a-InZnO (In:Zn = 2:1), O atom (bonded to 2 In and 2 Zn; 3.67 Å from the defect) at an O vacancy (charge 0; the missing O was bonded to 3 In and 1 Zn; nearest metals In at 2.0 Å, In at 2.1 Å, In at 2.5 Å, Zn at 2.8 Å and In at 3.0 Å) / LAK on r²SCAN geometries (remark: such values missed their lab check; a learned potential made the glass; it may ionize in a larger cell) / C_Q(¹⁷O): -2.12 MHz
amorphous In-Ga oxide (In:Ga = 1:5), O atom (bonded to 3 Ga; 2.99 Å from the defect) at an O vacancy (charge +2; the missing O was bonded to 4 Ga; nearest metals Ga at 2.1 Å, Ga at 2.3 Å, Ga at 2.4 Å, Ga at 2.7 Å and Ga at 3.1 Å) / HSE06 on r²SCAN geometries (remark: such values missed their lab check; a learned potential made the glass; includes a lasting rearrangement of the glass) / C_Q(¹⁷O): 7.26 MHz
amorphous InGaZnO4 (cooled at 3 K/ps), O atom (bonded to 2 Ga and 1 Zn; 3.41 Å from the defect) at an O vacancy (charge +2; the missing O was bonded to 1 Ga and 2 Zn; nearest metals Zn at 2.1 Å, Ga at 2.1 Å, Zn at 2.9 Å, In at 2.9 Å and Ga at 3.1 Å) / HSE06 on r²SCAN geometries (remark: such values missed their lab check; a learned potential made the glass; includes a lasting rearrangement of the glass) / C_Q(¹⁷O): 4.73 MHz
a-InGaO (In:Ga = 1:2), O atom (bonded to 3 Ga at 1.86 to 1.91 Å), no defects, quench #3 / DFT-r2SCAN (remark: such values missed their lab check; a learned potential made the glass) / C_Q(¹⁷O): 4.39 MHz / quadrupolar asymmetry parameter ηQ: 0.38
amorphous In-Zn oxide (In:Zn = 5:1), O atom (bonded to 3 In and 1 Zn; 2.68 Å from the defect) at interstitial H (charge +1; as a hydroxyl; nearest metals Zn at 2.5 Å, In at 2.6 Å, In at 2.7 Å, In at 2.9 Å and In at 3.1 Å) / LAK on r²SCAN geometries (remark: such values missed their lab check; a learned potential made the glass) / C_Q(¹⁷O): -1.15 MHz
amorphous 2:3:1 indium-gallium-zinc oxide, O atom (neighbours Ga at 1.87 Å (which has 4 O), Zn at 2.06 Å (5 O), In at 2.15 Å (4 O), Zn at 2.34 Å (3 O); 2.36 Å from the defect) at an O vacancy with one H 2.9 Å away (charge -1; as H on metal; the missing O was bonded to 2 In and 2 Ga; the metals nearest to the vacant site are Zn at 0.9 Å, In at 2.2 Å, In at 2.4 Å, Ga at 2.6 Å and Zn at 3.4 Å) / DFT-r2SCAN (remark: such values missed their lab check; a learned potential made the glass; metals trap two of the electrons, and in HSE06 such forms are almost never as stable as charge +1) / C_Q(¹⁷O): 3.69 MHz / quadrupolar asymmetry parameter ηQ: 0.58
a-GaZnO (Ga:Zn = 1:2), O atom (bonded to 4 Zn at 1.91 to 1.99 Å), no defects, quench #3 / DFT-r2SCAN (remark: such values missed their lab check; a learned potential made the glass) / C_Q(¹⁷O): 1.60 MHz / quadrupolar asymmetry parameter ηQ: 0.58
amorphous 1:4:1 indium-gallium-zinc oxide, O atom (bonded to 2 Ga and 1 Zn; to 3 Ga without the defect; 2.88 Å from the defect) at an O vacancy holding one H (charge -1; as H on metal; the missing O was bonded to 3 Ga; nearest metals Ga at 1.5 Å, Ga at 2.1 Å, Ga at 2.4 Å, Ga at 3.7 Å and Ga at 3.8 Å) / HSE06 on r²SCAN geometries (remark: such values missed their lab check; a learned potential made the glass; metals trap two of the electrons, and in HSE06 such forms are almost never as stable as charge +1) / C_Q(¹⁷O): 5.05 MHz